Calculated properties

TiMo3C2N2 (I4/mmm) / PET-MAD-S 1.6 (machine-learned potential) (remark: without LO-TO splitting) / highest optical phonon frequency at Γ: 530 1/cm
trigonal RaMgPH (#156), under biaxial strain of +1% in the (0001) plane, other dimensions fixed / r²SCAN+D3(BJ) (remark: without LO-TO splitting) / highest optical phonon frequency at Γ: 1031 1/cm